Calculated properties

We ran optB86b-vdW on the In_Ge defect in ordered Sn₀.₄Ge₀.₂Si₀.₄ in C2/m (1 out of 6) (remark: doubtful: it includes the strain energy of another functional's geometry) and found that its substitutional energy is 0.7 eV. When the Se_O defect (site 1 of 3) in Ruddlesden–Popper Sr₃Ti₂O₇ in I4/mmm (1 out of 28) is calculated with r²SCAN, the substitutional energy is 5.5 eV. We ran r²SCAN on Gd substituting for La in La3Pd2CuAl3 in P31m (1 in 9) (remark: doubtful: it includes the strain energy of another functional's geometry) and found that its substitutional energy is 0.0 eV. When the C_N defect in SrTaNO₂ in I4cm (1 out of 8) is calculated with LDA (remark: doubtful: it includes the strain energy of another functional's geometry), the substitutional energy is 5.2 eV.